DFT results

Calculations on a neutral Xe interstitial in La5Pb3Se [P63/mcm] (36-atom cell) with r2SCAN yield a largest displacement of a host atom of 2.956 Å.

With r2SCAN, we obtain for the (0 1 0) surface plane of RuIrCo4 [#38] (6.5 Å thick film) a vacuum work function of 4.51 eV.

Calculations on Si3Ge5O16 [P1] with SevenNet-l3i5+D3(BJ) (machine-learned potential) yield a formation enthalpy of -2.06 eV atom⁻¹.

With PBEsol, we obtain for CdAlSbS [#160] a volume per atom of 26.8 Å3/atom.

With PBEsol, we obtain for the (0 1 0) surface plane of CoNiB [#43] (4.6 Å thick film) a vacuum work function of 5.38 eV.

With SCAN+rVV10, we obtain for the (1 1 0) surface plane of In3Se4 [#12] (7.6 Å thick film) (remark: doubtful) a vacuum work function of 4.47 eV.

Calculations on Vac_H^0 (site 3 of 3) in SrMg2H6 [#123] (72-atom supercell) with GW (G0W0@r2SCAN) (remark: doubtful) yield a theoretical maximum gap around the Fermi energy of 2.284 eV.

Calculations on the (1 0 0) surface plane of AuAl [#62] (15.5 Å thick film) with HSE06 yield a vacuum work function of 4.31 eV.